Compound & Space group & Theory & Result \\
\hline
Ca3ScMg4 & P4/mmm & r2SCAN & Sc–Mg nearest-neighbor distance 3.16 Å; Ca–Mg nearest-neighbor distance 3.42 Å \\
intermetallic Mg₄NiPt₅ & P4/mmm & r2SCAN & Ni–Pt nearest-neighbor distance 2.60 Å; Mg–Pt nearest-neighbor distance 2.73 Å \\
C₁₄H₂₁NO₂S & P1 & r2SCAN+rVV10 & H–N nearest-neighbor distance 1.02 Å; C–H nearest-neighbor distance 1.08 Å; shortest C–C distance 1.39 Å; O–S nearest-neighbor distance 1.44 Å \\
intermetallic Gd₃Ni₅Al₁₉ & Cmcm & r2SCAN & Ni–Al nearest-neighbor distance 2.35 Å; shortest Al–Al distance 2.59 Å; Gd–Al nearest-neighbor distance 3.05 Å \\
intermetallic Mg₄Ag₃Ga₄ & C2/m & r2SCAN & shortest Ga–Ga distance 2.54 Å; Ag–Ga nearest-neighbor distance 2.59 Å; Mg–Ga nearest-neighbor distance 2.93 Å; Mg–Ag nearest-neighbor distance 2.95 Å \\
potassium copper silver antimonide K₄CuAgSb₂ & C2/m & r2SCAN+rVV10 & Cu–Sb nearest-neighbor distance 2.50 Å; Ag–Sb nearest-neighbor distance 2.68 Å; K–Sb nearest-neighbor distance 3.54 Å \\
intermetallic La₄NiAu₃ & Pmm2 & r2SCAN & La–Ni nearest-neighbor distance 3.00 Å; Ni–Au nearest-neighbor distance 3.00 Å; shortest Au–Au distance 3.08 Å; La–Au nearest-neighbor distance 3.13 Å \\
Rb₃YSb₂Se₆ & C2/m & r2SCAN+rVV10 & Y–Se nearest-neighbor distance 2.88 Å; Sb–Se nearest-neighbor distance 2.90 Å; Rb–Se nearest-neighbor distance 3.40 Å \\
La2Si & Pnma & r2SCAN & La–Si nearest-neighbor distance 3.08 Å \\
intermetallic V₂Zn & P2₁/m & r2SCAN & shortest Zn–Zn distance 2.49 Å; shortest V–V distance 2.50 Å \\
intermetallic La₂Pt₉Zn & Cmmm & r2SCAN & Pt–Zn nearest-neighbor distance 2.66 Å; shortest Pt–Pt distance 2.67 Å; La–Pt nearest-neighbor distance 3.07 Å \\
MgPd3B & P4/mbm & r2SCAN & Pd–B nearest-neighbor distance 2.07 Å; Mg–Pd nearest-neighbor distance 2.68 Å \\
Ca2MgPt4Si3 & P-4m2 & r2SCAN & Pt–Si nearest-neighbor distance 2.36 Å; Mg–Pt nearest-neighbor distance 2.55 Å; Ca–Pt nearest-neighbor distance 3.17 Å \\
lithium plutonium selenide Li₂PuSe₃ & C2/m & r2SCAN & Li–Se nearest-neighbor distance 2.76 Å; Pu–Se nearest-neighbor distance 2.81 Å \\
Cs5As2Br2 & Cmce & r2SCAN+rVV10 & shortest As–As distance 2.40 Å; Cs–Br nearest-neighbor distance 3.56 Å; Cs–As nearest-neighbor distance 3.65 Å \\
barium bismuth ruthenium oxide Ba₃BiRu₂O₉ & P3̄m1 & r2SCAN & Ru–O nearest-neighbor distance 1.94 Å; Bi–O nearest-neighbor distance 2.27 Å; Ba–O nearest-neighbor distance 2.89 Å \\
intermetallic Ca₆Au₂Sn₇ & C2/m & r2SCAN & Au–Sn nearest-neighbor distance 2.73 Å; shortest Sn–Sn distance 2.90 Å; Ca–Au nearest-neighbor distance 3.11 Å; Ca–Sn nearest-neighbor distance 3.22 Å \\
rubidium lanthanum cerium selenide Rb₄La₃CeSe₈ & R3̄m & r2SCAN+rVV10 & Ce–Se nearest-neighbor distance 3.01 Å; La–Se nearest-neighbor distance 3.03 Å; Rb–Se nearest-neighbor distance 3.45 Å \\
intermetallic TaNb₃Ni₂ & Fmm2 & r2SCAN & shortest Ni–Ni distance 2.43 Å; Nb–Ni nearest-neighbor distance 2.62 Å; Ta–Ni nearest-neighbor distance 2.62 Å \\
actinium aluminum vanadium sulfide Ac₃AlVS₇ & P6₃ & r2SCAN & Al–S nearest-neighbor distance 2.21 Å; V–S nearest-neighbor distance 2.56 Å; Ac–S nearest-neighbor distance 2.98 Å \\
potassium lithium vanadium chloride K₃LiV₂Cl₉ & C2/m & r2SCAN+U & V–Cl nearest-neighbor distance 2.38 Å; Li–Cl nearest-neighbor distance 2.52 Å; K–Cl nearest-neighbor distance 3.40 Å \\
Y8CSe4S3 & R-3m & r2SCAN & Y–C nearest-neighbor distance 2.53 Å; Y–S nearest-neighbor distance 2.72 Å; Y–Se nearest-neighbor distance 2.88 Å \\
Cr2PaTiO8 & I-4m2 & r2SCAN+U & Cr–O nearest-neighbor distance 1.76 Å; Ti–O nearest-neighbor distance 2.07 Å; Pa–O nearest-neighbor distance 2.16 Å \\
Cs₂Sc₇CCl₁₈ & R3̄ & r2SCAN+rVV10 & Sc–C nearest-neighbor distance 2.37 Å; Sc–Cl nearest-neighbor distance 2.48 Å; Cs–Cl nearest-neighbor distance 3.57 Å \\
silver ruthenium bromide Ag₃RuBr₈ & C222 & r2SCAN+rVV10 & Ru–Br nearest-neighbor distance 2.48 Å; Ag–Br nearest-neighbor distance 2.65 Å \\
C₁₂H₈CuIN₂ & P1̄ & r2SCAN+rVV10 & H–C nearest-neighbor distance 1.08 Å; N–C nearest-neighbor distance 1.33 Å; shortest C–C distance 1.36 Å; N–Cu nearest-neighbor distance 2.05 Å; Cu–I nearest-neighbor distance 2.56 Å \\
potassium sodium manganese bromide K₂NaMnBr₅ & Cmc2₁ & r2SCAN+U+rVV10 & Mn–Br nearest-neighbor distance 2.52 Å; Na–Br nearest-neighbor distance 2.88 Å; K–Br nearest-neighbor distance 3.14 Å \\
CeCuSbH & P3m1 & r2SCAN & Cu–H nearest-neighbor distance 1.64 Å; Ce–H nearest-neighbor distance 2.52 Å; Cu–Sb nearest-neighbor distance 2.58 Å \\
sodium lithium neptunium iodide Na₂LiNpI₆ & R3 & r2SCAN+U & Li–I nearest-neighbor distance 2.98 Å; Np–I nearest-neighbor distance 3.12 Å; Na–I nearest-neighbor distance 3.15 Å \\
intermetallic Mg₃Ag₃Ga₂ & P6̄2m & r2SCAN & Ag–Ga nearest-neighbor distance 2.76 Å; Mg–Ga nearest-neighbor distance 2.78 Å \\
rubidium protactinium uranium sulfide Rb₂PaU₂S₆ & C2/m & r2SCAN+rVV10 & Pa–S nearest-neighbor distance 2.75 Å; U–S nearest-neighbor distance 2.81 Å; Rb–S nearest-neighbor distance 3.34 Å \\
intermetallic Mg₃In₂Ga₄ & C2/c & r2SCAN & shortest Ga–Ga distance 2.71 Å; Mg–Ga nearest-neighbor distance 2.85 Å; In–Ga nearest-neighbor distance 3.04 Å \\